Computed values

α-quartz SiO2(0001) with 9.7 F per nm², band of the Si-F stretch of F bonded to Si (the lower in wavenumber of 2 such; one mode per cell), cell area 1.4 nm²; rev-vdW-DF2; average length of the stretching bonds: 1.589 angstrom